First-principles data

formula, space group, case, method, remark, result
tetragonal Ge2Sn, I4_1/amd, "arsenic substituting for tin, 1 in every 10 substituted", LDA, -, average DOS within approximately ±0.4 eV of the Fermi level 0.163 states/eV per atom
rhombohedral Ag8Cu, R-3, "(0001) slab, 20.8 Å thick", r2SCAN+SOC, -, average DOS within approximately ±0.2 eV of the Fermi level 0.270 states/eV per atom
Sc4CoNi3, P4/mmm, "(110) surface, 4.4 Å film", HSE06, doubtful, work function 3.30 eV
C54 Al2Ru, -, "zinc substituting for ruthenium, 1 in every 8 substituted", HSE06, doubtful: it includes the strain energy of another functional's geometry, substitution energy E_sub 4.45 eV
rhombohedral As4Ga4In3P3, R3m, "cadmium substituting for indium (next to 4 As), 1 in every 9 substituted", rMS-RPBEl, doubtful: it includes the strain energy of another functional's geometry, substitution energy E_sub 0.62 eV
LiVSe2, R3m, "Sn substituting for V, 1 in 7", PBEsol+DMFT, -, largest long-lived d-shell local moment in the paramagnetic state 1.680 μB; maximum instantaneous local moment of a d shell 2.379 μB
cubic AlFe2Mo, Fm-3m, "(110) slab, 4.1 Å thick", LDA, not the ground state, spin polarization near the Fermi level -19.16 %; maximum site-projected spin moment 0.651 μB
trigonal B2Nb, P-3m1, "oxygen substituting for boron, 1 in every 36 substituted", HSE06, -, average DOS within approximately ±0.4 eV of the Fermi level 0.274 states/eV per atom
orthorhombic In2PdPt2Ti3Zn, Amm2, "neutral zinc-on-titanium antisite defect (site 2 of 2), 27 atoms per supercell, pure elements as reference", HSE06, doubtful: it includes the strain energy of another functional's geometry, ΔEf 0.98 eV
monoclinic K2Li2S4Th, C2/m, "(010) slab, 6.2 Å thick", GAM, -, ionisation energy 3.07 eV
trigonal CsSbSn, P3m1, "tellurium substituting for antimony, 1 in every 9 substituted", r2SCAN+D3(BJ), doubtful, net spin magnetic moment per cell 0.298 μB; maximum site-projected spin moment 0.028 μB
monoclinic Co4GaY4, C2/m, "neutral cobalt self-interstitial, 27 atoms per supercell, pure elements as reference", r2SCAN, -, ΔEf 1.63 eV
trigonal ordered HgSe0.5Te0.5, P3m1, "bromine substituting for tellurium (site 1 of 3), 1 in every 9 substituted", r2SCAN, -, lattice parameter along the a axis 4.538 Å; lattice constant c 22.11 Å; average of the 4 shortest interatomic distances from the doping site 3.076 Å; volumetric strain based on volume per atom 0.806 %
CaLa2Cu2Al7, C2/m, -, r2SCAN, -, lattice parameter along the a axis 9.727 Å; lattice constant b 5.616 Å; lattice constant c 9.255 Å
TiCoGe, Pnma, "Al substituting for Ge, 1 in 8", r2SCAN+SOC, doubtful: it includes the strain energy of another functional's geometry, substitution energy E_sub 0.69 eV
tetragonal Al2As2InSb, I-4m2, "silicon substituting for arsenic, 1 in every 10 substituted", OFR2, doubtful: it includes the strain energy of another functional's geometry, substitution energy E_sub 1.67 eV